Simulation summary

[DFT (PBEsol)] hexagonal CsRbNi2Cl6 (space group P-6m2, #187): max. atomic spin moment ms = 1.429 μ_B
[vdW-DF-cx] VSn4S5Se5 (space group Cm): max. atomic spin moment ms = 1.126 μ_B